DFT results

At the hybrid DFT (HSE06) level, AuF$_{6}$Na (Fm$\bar{3}$m, No. 225) shows a theoretical band-gap energy of 4.35 eV.
At the DFT (r2SCAN) level, Cs$_{2}$F$_{6}$GaSc (Pm, No. 6) shows a theoretical band-gap energy of 3.38 eV.
At the DFT-PBE level, B$_{2}$CLaNi$_{2}$ (I4/mmm, No. 139) shows a theoretical band-gap energy of 0.00 eV.
At the hybrid DFT (HSE06) level, MnCrF6 (I4/mmm) shows a theoretical band-gap energy of 3.06 eV.
According to hybrid DFT (HSE06), Lu2H2TeSe (P3m1) has a theoretical band-gap energy of 2.24 eV.
At the DFT (r2SCAN) level, Pt$_{2}$Rh$_{6}$WZn (P4/mmm, No. 123) shows a theoretical band-gap energy of 0.00 eV.
At the r2SCAN+U level, Li$_{3}$Ni$_{2}$O$_{6}$Ru (C2/m, No. 12) shows a theoretical band-gap energy of 1.13 eV.
According to hybrid DFT (HSE06), BaBiLi (P4/nmm, No. 129) has a theoretical band-gap energy of 0.64 eV.
According to hybrid DFT (HSE06), As$_{2}$Au$_{3}$CsRb$_{2}$ (R$\bar{3}$m, No. 166) has a theoretical band-gap energy of 1.68 eV.
According to DFT (r2SCAN), Ca2NiCoN2 (P42/mnm) has a theoretical band-gap energy of 0.00 eV.
According to PBE0, Li3AlF6 (R3) has a theoretical band-gap energy of 11.58 eV.
At the hybrid DFT (HSE06) level, Cr$_{2}$Se$_{4}$V (C2/m, No. 12) shows a theoretical band-gap energy of 1.27 eV.